crystal; symmetry; case; method; remark; result
amorphous SiO2 with 1.4 free OH per nm²; -; "etch step (*O)2SiF2 + HF(g) → (*O)SiF3 + *OH (HF breaking the Si-O back bond; once the site has reacted with 1 HF), at the Si that starts bonded to F at 1.58, F at 1.58, O at 1.59 and O at 1.60 Å, whose 1.60 Å bond breaks, 1.45 nm² cell"; rev-vdW-DF2//r2SCAN+rVV10; "not checked against measurements; one patch of a glass that a learned potential made; one site of one small amorphous model; the surface is metastable, as it has a lower form"; "adsorption energy ΔE_ads of the unreacted species (more negative = more strongly bound) -0.43 eV; E(product) − E(separated reactants) -0.32 eV; reaction energy from separated reactants to product at the most favorable site found -0.57 eV"
amorphous mixed oxide of indium, gallium and zinc in the atomic proportions 4:2:3; -; "O atom (bonded to 1 In, 1 Ga and 1 Zn; 2.97 Å from the defect) at an O vacancy holding one H (charge +1; as H on metal; the missing O was bonded to 1 In, 1 Ga and 1 Zn; nearest metals Ga at 1.9 Å, Zn at 2.3 Å, In at 2.6 Å, Zn at 3.0 Å and In at 3.5 Å)"; r²SCAN; "not checked against measurements; a learned potential made the glass; without the cell's charged background, about 0.2 eV higher per unit of positive charge; with the core hole its sign may differ"; "initial-state ΔBE(O 1s) vs. the O mean in the defect-free film 0.00 eV; defect-induced initial-state shift in the O 1s binding energy of the same atom 0.09 eV"
P at the Ir(111)/TiN(111) coincidence interface with Ti-terminated TiN; -; 1 solute per 1.02 nm², 16:13 surface unit cell match, twist angle 13.9°, TiN strain 0.8% and 0.8%; PBEsol; "not checked against measurements; an idealized interface, with no sites tried inside the TiN"; solute binding energy at the most stable site relative to a substitutional site in bulk Ir, negative if bound -1.06 eV
α-alumina; R-3c; Ge_Al, charge state -1, free-carrier scattering neglected, defect concentration 1 × 10²⁰ cm⁻³, directionally averaged; r2SCAN + T-matrix and Boltzmann transport; "this method missed its lab check on dopants that give free carriers; the defect's scattering is probably a little low"; "phonon thermal conductivity degradation (T = 300 K) 28 %; thermal resistivity increment ΔW (300 K) 9.8 m K/kW"
reaction H2* → 2 H* on Mo(110) precovered with 2.3 PhEt per nm²; -; 1.75 nm² cell, PhEt: ethylbenzene; r2SCAN+rVV10//rev-vdW-DF2; "the same calculation in rev-vdW-DF2 missed its lab check on clean surfaces' barriers; the clean surface's cell may differ in width"; transition-state energy relative to that on the clean surface, both referenced to the gas phase 0.03 eV
w-ZnO(10-10) (wurtzite) following HCl adsorption on the clean surface to θ = 1.5 nm⁻²; -; cell area 1.34 nm²; HSE06//r2SCAN+rVV10; -; "valence band maximum of the slab relative to vacuum -7.61 eV; E_LUMO − E_vac of the slab -5.01 eV"
the gas-phase reaction GeMe3(OCH2CF3) → GeMe3 + OCH2CF3; -; -; PBE0-D3(BJ); -; "d(Ge-O) to the leaving ligand in the reactant 1.811 Å; Σ(Wiberg-Mayer bond orders) to the leaving ligand 0.71; relaxed force constant of the bond that breaks 314 N/m; q_Bader(leaving ligand) in the reactant -0.70 e; electronic dissociation energy to frozen fragments 408 kJ mol⁻¹"
amorphous mixed oxide of indium, gallium and zinc in the atomic proportions 10:1:1; -; O atom (bonded to 4 In at 2.07 to 2.30 Å), defect-free, melt-quenched sample 2; HSE06 on r2SCAN geometries; "such values missed their lab check; a learned potential made the glass"; electric quadrupole coupling constant C_Q of the O-17 nucleus 1.45 MHz
the reaction 1/2 [RhCl(PF3)2]2(g) + 1/4 [AlH(CH3)2]2(g) → Rh(s) + 1/2 Al(CH3)Cl2(g) + 2 PF3(g) + 1/2 CH4(g); -; -; RPBE//rev-vdW-DF2; this method missed its lab check, putting depositions too far uphill; "ZPE-uncorrected reaction energy (electronic energies only) -0.37 eV; ΔG_rxn (200 °C, each gas at 1 bar) -2.16 eV; ΔG_rxn (300 °C, each gas at 1 bar) -2.51 eV; ΔG_rxn (400 °C, each gas at 1 bar) -2.84 eV"
gas-phase reaction SeH(OEt) → SeH + OEt; -; -; a collision-limit estimate on ωB97M-V//PBE0-D3(BJ); not checked against measurements; "maximum possible log10 k∞ at 200 °C, k∞ in s⁻¹ -4.8; maximum possible log10 k∞ at 300 °C, k∞ in s⁻¹ -0.8; maximum possible log10 k∞ at 400 °C, k∞ in s⁻¹ 2.0"
gas-phase reaction [SbF3]2 → 2 SbF3; -; -; r2SCAN-D4//PBE0-D3(BJ); "not checked against measurements; the dimer is a loose pair"; dissociation enthalpy at 298 K 44.4 kJ mol⁻¹
AlSb; F-43m; Lomer edge dislocation, Burgers vector 1/2⟨110⟩, line along ⟨110⟩, glide plane (001), core structure: 5/7 ring, dipole array with cores 22 Å apart; HSE06 on r2SCAN geometries; "not checked against measurements; the crystal between the cell's cores is strongly sheared"; E_core + E_el per unit length, mean of Al and Sb cores 0.891 eV/Å
diamond (carbon); -; Ni_i, charge state 0, 1×10²⁰ defects per cm³; HSE06 (partly with r2SCAN force constants) + T-matrix and Boltzmann transport; "the same calculation in r2SCAN missed its lab check; from a small supercell, whose images affect the defect strongly; rough, as an atom is too loosely held to be harmonic"; "k_L (T = 200 K) 527 W m-1 K-1; k_L (T = 400 K) 405 W m-1 K-1; k_L (T = 600 K) 376 W m-1 K-1"
H-covered Si(110); -; neutral Pb atom on Si's site, surface supercell of 1.25 nm²; rev-vdW-DF2//r2SCAN+rVV10; r2SCAN+rVV10 missed its lab check; "E(top layer) − E(layer 6) 0.06 eV; segregation energy, 6th atomic layer → 2nd atomic layer (negative = favourable) -0.16 eV; ΔE_seg from layer 6 to layer 3, negative when the atom prefers layer 3 -0.04 eV; segregation energy to the 4th atomic layer from the 6th (negative = energetically favored) -0.02 eV"
InGaZnO4 (amorphous); -; "In atom (bonded to 6 O; 3.33 Å from the defect) at interstitial H (charge -1; as a hydroxyl; nearest metals Zn at 2.4 Å, Ga at 2.4 Å, Zn at 2.7 Å, In at 3.1 Å and In at 3.3 Å)"; r²SCAN; "such values missed their lab check, which had only other elements; a learned potential made the glass; metals trap two of the electrons, and in HSE06 such forms are almost never as stable as charge +1; includes a lasting rearrangement of the glass"; "indium-115 quadrupolar coupling C_Q 89 MHz; electric-field-gradient (EFG) asymmetry η 0.46"
the reaction CH3CH2CH2CH* → CH3CH2CH2C* + H* on Si-terminated ZrSi2(021) (axes c < a < b); -; -; rev-vdW-DF2; this method missed its lab check; reaction barrier measured from the adsorbed reactant 0.75 eV
N_O in amorphous In-Ga oxide (In:Ga = 1:1); -; averaged over sites; HISS; "a learned potential made the glass; not checked against measurements, and a related check on crystals missed; a single hole may be bound too weakly"; "(0/+) CTL below the CBM 1.16 eV; (-/0) CTL below the CBM 1.08 eV; (0/+) CTL above the VBM 2.47 eV; (-/0) CTL above the VBM 2.55 eV"
bare (111) face of copper; -; "reaction SiMe3(NHSiMe3) → hmds* + H* (by N-H scission; SiMe3(NHSiMe3) = hexamethyldisilazane), supercell area of 0.88 nm²"; optB88-vdW//r2SCAN+rVV10; "r2SCAN+rVV10 missed its lab check on barriers; crowded by its periodic images"; "energy barrier with respect to the adsorbed state 1.94 eV; transition-state energy relative to the separated reactants 1.08 eV"
amorphous mixed oxide of indium, gallium and zinc in the atomic proportions 1:3:6; -; "O atom (neighbours Zn at 2.03 Å (which has 4 O), Zn at 2.03 Å (4 O), In at 2.15 Å (5 O), In at 2.15 Å (4 O); 3.0 Å from the defect) at an O vacancy (charge +1; the missing O was bonded to 3 In and 1 Zn; nearest metals In at 2.3 Å, Zn at 2.5 Å, In at 2.5 Å, In at 2.6 Å and In at 3.0 Å)"; r²SCAN; "a learned potential made the glass; it may ionize in a larger cell; this form is never the stable one in HSE06"; "s-projected atomic spin population (PAW sphere) 0.014 electrons; p spin population ρ_p inside the atom's PAW sphere 0.056 electrons"
H_O (one H on an O site) in amorphous In-Ga-Zn oxide with In:Ga:Zn = 1:4:1; -; averaged over sites; HISS + transition-state theory with r2SCAN prefactors; "a learned potential made the glass; not checked against measurements"; "log10 of the jump rate in Hz at 100 °C, lowest-barrier H hop between metal neighbours, charge state +1 -15.1; log10 of the jump rate in Hz at 250 °C, lowest-barrier H hop between metal neighbours, charge state +1 -7.0; log10 of the jump rate in Hz at 400 °C, lowest-barrier H hop between metal neighbours, charge state +1 -2.4"
Ru(0001)-p(2×2)-O (θ = 1/4, hcp sites); -; "Si atom (in C3H9Si; bonded to 3 C, and to O of the surface) of reacted SiHMe3 (split into C3H9Si (on O) and H (on Ru)), adsorbate coverage of 0.99 per nm²"; r2SCAN ΔSCF on r2SCAN+rVV10 geometries; "not checked against measurements; other products may be lower"; "core-level Si 2p3/2 binding-energy shift (relative to Si bonded to H and 3 C in gaseous SiHMe3, after adding the adsorbate-free surface's work function) 0.08 eV; initial-state part of the Si 2p3/2 shift (relative to Si bonded to H and 3 C in gaseous SiHMe3, after adding the adsorbate-free surface's work function) 1.86 eV; final-state (screening) part of the Si 2p3/2 shift (relative to Si bonded to H and 3 C in gaseous SiHMe3, after adding the adsorbate-free surface's work function) -1.78 eV"
Ga–Pb pair (neutral atoms, isolated); -; lowest-energy state found, with respect to the isolated atoms; scalar-relativistic PBE0; "not checked against measurements; lacks spin-orbit coupling, which matters here"; "interaction energy ΔE_int at 1.8 Å 5.198 eV; interaction energy ΔE_int at 2 Å 1.287 eV; interaction energy ΔE_int at 2.2 Å -0.756 eV; interaction energy ΔE_int at 2.4 Å -1.690 eV"
gas-phase ion-pair formation e⁻ + InMe(PH3) → In(PH3)⁺ + CH3⁻ + e⁻; -; -; CCSD(T)//ωB97X-D3(BJ); not checked against measurements; 0 K thermochemical threshold energy 7.41 eV
the reaction CH2CH* + O* → C2H2* + OH* on W(110); -; -; optB88-vdW//rev-vdW-DF2; not checked against measurements; reaction energy relative to isolated adsorbed species, without coadsorbate interactions 0.01 eV